According to anisotropic Eliashberg theory in PBEsol, cubic ReO3 [Pm-3m] has an anisotropic Eliashberg Tc of 0.0 K.
According to anisotropic Eliashberg theory in PBEsol, Fr₂Rb₂Se [R-3m] has an anisotropic Eliashberg Tc of 0.0 K.
According to anisotropic Eliashberg theory in PBEsol, Tc₂TiV [Fm-3m] has an anisotropic Eliashberg Tc of 0.8 K.
According to anisotropic Eliashberg theory in PBEsol, RuSiV₂ [Ama2] has an anisotropic Eliashberg Tc of 0.3 K.
According to anisotropic Eliashberg theory in PBEsol, O₇Sc₈ [Fm-3m] has an anisotropic Eliashberg Tc of 17.5 K.
According to anisotropic Eliashberg theory in PBEsol, BaIn₂La₅ [P4/mmm] has an anisotropic Eliashberg Tc of 6.6 K.
At the anisotropic Eliashberg theory in PBEsol level, Be₇Pd₄Si [P-3m1] shows an anisotropic Eliashberg Tc of 1.3 K.
At the anisotropic Eliashberg theory in PBEsol level, LiCu2Si [Fm-3m] shows an anisotropic Eliashberg Tc of 0.0 K.